{"compound": "zinc-blende GeSi", "space_group": "F-43m", "system": "Zn on Ge's site, ordered model, charge -2, no free-carrier scattering, 1e20 defects/cm³", "method": "HSE06 (partly with r2SCAN force constants) + T-matrix and Boltzmann transport", "remark": "the same calculation in r2SCAN missed its lab check on dopants that give free carriers; the real, disordered material conducts heat much less well", "lattice thermal conductivity κ_L at 300 K in the mass-only approximation for defect scattering [W/m-K]": 130, "lattice thermal conductivity at 300 K with defect scattering from force-constant changes only [W/m-K]": 81.8}